First-principles data

| Compound | Case | Theory | Remark | Initial-state chemical shift of the O 1s binding energy from its mean in the defect-free film [eV] | Initial-state oxygen 1s core-electron binding energy minus that of the same atom without the defect [eV] |
|---|---|---|---|---|---|
| InGaZnO4 in a low-density amorphous state at 5.53 g/cm³ | O atom (bonded to 1 In and 2 Zn; 3.40 Å from the defect) at an O vacancy holding one H (charge -1; as H on metal; the missing O was bonded to 2 In, 1 Ga and 1 Zn; nearest metals Zn at 1.6 Å, In at 2.0 Å, In at 2.7 Å, Ga at 3.3 Å and Zn at 3.4 Å) | r²SCAN | not checked against measurements; a learned potential made the glass; metals trap two of the electrons, and in HSE06 such forms are almost never as stable as charge +1; includes a lasting rearrangement of the glass; without the cell's charged background, about 0.2 eV higher per unit of positive charge; with the core hole its sign may differ | -0.46 | -0.52 |